Simulation summary

| crystal | space group | case | method | remark | result |
|---|---|---|---|---|---|
| B-Nb2O5 | - | substitutional vanadium on the Nb site, 1 out of 8 | HSE06 | - | substitution energy 1.8 eV |
| orthorhombic Cd3S2Se | Immm | neutral Se_S center, vs. pure elements, 30 atoms/cell | PBEsol | - | defect formation energy 0.2 eV |
| rhombohedral FeCo4 | R-3m | (0001)-oriented surface, 4.0 Å slab | PBEsol | - | surface energy 2.9 J/m² |
| orthorhombic CaZn2GaAl | Imm2 | - | vdW-DF-cx | doubtful: it includes the strain energy of another functional's geometry | energy of formation -0.3 eV per atom |
| monoclinic Pt2NiCuAl6 | Cm | - | GAM | doubtful: it includes the strain energy of another functional's geometry | energy of formation -0.3 eV per atom |
| orthorhombic MnSbSe2Br | Pnma | (001)-oriented surface, 12.7 Å slab | HSE06 | not the ground state | net moment 1.0 μB per atom |
| tetragonal MgMo2Si2 | P4/mbm | (100)-oriented surface, 6.6 Å slab | r2SCAN | - | density of states within about 0.2 eV of the Fermi level 0.930 states/eV per atom |
| orthorhombic La2PtNi4Sb3 | C222 | Sn_Sb center (5-fold site), 1 out of 9 | optB88-vdW | doubtful: it includes the strain energy of another functional's geometry | substitution energy 0.5 eV |
| Ti4AuZn | P4/mmm | - | r2SCAN | - | density of states within about 0.2 eV of the Fermi level 0.619 states/eV per atom |
| rhombohedral Mg4Ag3Sn | R-3m | neutral Ag_Mg center (next to 7 Ag, 6 Mg and 1 Sn), vs. pure elements, 32 atoms/cell | TM | doubtful: it includes the strain energy of another functional's geometry | defect formation energy 0.3 eV |
| tetragonal Al4PAsSb2 | I-4 | Pb_Al center, 1 out of 16 | LDA | - | computed widest gap near the Fermi level 0.496 eV; computed gap between filled and empty levels 0.000 eV |
| monoclinic Sn2GeSi11 | Cm | Ga_Sn center (site 1 of 2), 1 out of 6 | r2SCAN | doubtful | substitution energy -0.4 eV |
| orthorhombic EuMgAl3 | F222 | - | r2SCAN | - | longitudinal speed of sound in a polycrystal 5.361 km/s; transverse speed of sound in a polycrystal 3.306 km/s; elastic Debye temperature 385.2 K |
| monoclinic NaHgSe | C2/m | (010)-oriented surface, 10.7 Å slab | r2SCAN | - | electron affinity 3.2 eV |
| tetragonal Fe2NiAs | I4/mmm | (100)-oriented surface, 3.5 Å slab | PBEsol | - | surface energy 1.8 J/m² |
| tetragonal Co2ZrSi2 | I4/mmm | - | r2SCAN+rVV10 | - | density of states within about 0.4 eV of the Fermi level 0.484 states/eV per atom |